When the reaction [C2H3O2]* + MoCl5 → Cl* + [C2H3O2]MoCl4 at a full inhibitor layer of acetic acid (bound by AcOH + OH* → C2H3O2* + H2O; 3.4 per nm²) on amorphous SiO2 surface bearing 4.1 OH groups per nm² (1.45 nm² cell, gas at 10 Pa) is calculated with transition-state theory on optB88-vdW//r2SCAN+rVV10 (remark: not checked against measurements; from a constrained structure, not a true saddle; one patch of a glass that a learned potential made; the slab has a lower form; with estimated vibrations), the Arrhenius activation energy for reaction from the adsorbed state (400 °C) is 1.72 eV, the decadic logarithm of the rate coefficient in s⁻¹ for reaction out of the adsorbed state at 400 °C is 0.3, the base-10 logarithm of the reverse rate coefficient in s⁻¹ at 400 °C is 1.3 and the lg of the reactive collision probability at the surface at 400 °C is -8.6.
When gaseous C2HF3⁺ (doublet, cation of: trifluoroethylene) is calculated with ωB97X-D3(BJ), the ZPVE is 0.820 eV, the min. harmonic vib. freq. is 234 cm-1 and the highest harmonic frequency ω_max is 3214 cm-1.
When the reaction aniline → C6H6N* + H* (by C-H scission) on clean Cu(100) surface (1.01 nm² cell) is calculated with optB88-vdW//r2SCAN+rVV10 (remark: r2SCAN+rVV10 missed its lab check on barriers), the activation energy from the adsorbed state is 1.33 eV and the ETS − E(separated reactants) is 0.42 eV.
When the reaction Ni(CH3)* + Cl* → Ni vacancy + NiCl(CH3)(g) at a top Ni atom (originally bonded to 5 Cl) on NiCl2(10-14) surface (1.44 nm² cell) is calculated with rev-vdW-DF2//r2SCAN+rVV10 (remark: not checked against measurements; another spin state is close in energy; its electronic state is in doubt), the E_des(etch product) is 2.43 eV.
We ran RPBE-D3//r2SCAN+rVV10 on HNMe2 adsorbed on Si0.5Ge0.5(100)-(2×1), with one H on each dimer atom (coverage 0.82 per nm², intact) (remark: not checked against measurements; one random arrangement of the alloy) and found that its E_ads (negative for stable adsorption) is -0.31 eV.
When solid Os(C7H10)(C6H6) (C7H10 has SMILES CC1=CCCC=C1) (molecular crystal, space group P212121, 4 formula units per primitive cell, hypothetical packing copied from the Ru analogue) is calculated with r2SCAN+rVV10//rev-vdW-DF2 (remark: the same calculation in rev-vdW-DF2 missed its lab check on differences between like compounds), the static-lattice sublimation energy is 107.8 kJ/mol and the Δ_subH at 298 K (approximated by static Δ_subE − 2RT) is 102.9 kJ/mol.
When a single Ru adatom at a close-packed step of Mo(110) is calculated with r2SCAN+rVV10 (remark: this method missed its lab check on metal adatoms; the slab's magnetism may be an artefact), the atomic adsorption energy at the ascending step edge, relative to the free atom (negative if bound) is -6.469 eV.
When calcium-doped HfO2, antipolar orthorhombic phase (Pbca), 3.12% of cation sites doped, 1.56% of oxygen sites vacant as compensation (clamped to the polar phase's (001) plane at +1% biaxial strain, in its own lowest orientation, one quasi-random Hf31CaO63 cell) is calculated with r2SCAN+rVV10, the CN_eff(Ca) is 6.0, the average length of bonds to Ca is 2.308 Å, the CN_eff(Hf) is 6.7, the average length of bonds to Hf is 2.134 Å, the CN_eff(O) is 3.4 and the average length of bonds to O is 2.135 Å.
We ran RPBE//rev-vdW-DF2 on the surface reaction CH3CH2OH(ads) + F(ads) → CH3CH2O(ads) + HF(ads) on Ir(111) (remark: a lower minimum lies just before the saddle; the top lies below the separated reactants or products) and found that its transition-state energy relative to the separately adsorbed reactants is 0.10 eV.
We ran r2SCAN+rVV10 on Ge-doped polar orthorhombic ZrO2 (Pca2₁) with Ge on 6.25% of cation sites (clamped to the polar phase's (001) plane at -3% biaxial strain, in its own lowest orientation, one quasi-random Zr30Ge2O64 cell) and found that its CN_eff(Ge) is 5.7, its average length of bonds to Ge is 1.918 Å, its CN_eff(Zr) is 6.5, its average length of bonds to Zr is 2.130 Å, its CN_eff(O) is 3.2 and its average length of bonds to O is 2.110 Å.
We ran HSE06-D3(BJ)//r2SCAN+rVV10 on the reaction N-H* + SiH2Cl2 → N-SiH2Cl* + HCl (first ligand exchange) on AlN(10-10) with NH2 on every surface Al and H on every surface N, one per atom (0.93 nm² cell) (remark: not checked against measurements) and found that its adsorption energy before reaction, E(adsorbed) − E(separated) is -1.29 eV, its reaction energy with both reactants and products at infinite separation is -0.20 eV, its ΔE_rxn from the separated reactants to the separated products, at the most favourable site found is -0.35 eV, its product-complex energy relative to the separated reactants (products adsorbed, not yet desorbed) is -0.66 eV and its energy of desorption of the gaseous product is 0.47 eV.
When a C atom (bonded to 3 C and Ru; one of 2 alike) of intact adsorbed Ru(EtCp)2 on bare Ru(0001) (coverage 0.99 per nm²) is calculated with r2SCAN on r2SCAN+rVV10 geometries (remark: at best metastable, as a reacted form is lower; the hole is probably overscreened in this small cell; a charge-transfer final state, so the main line may lie higher), the net Bader charge of the core-ionized carbon atom, core-hole charge included is -1.19 e and the screening electrons gained by the adsorbate with the core hole (Bader count, which overstates charge transfer) is 0.69.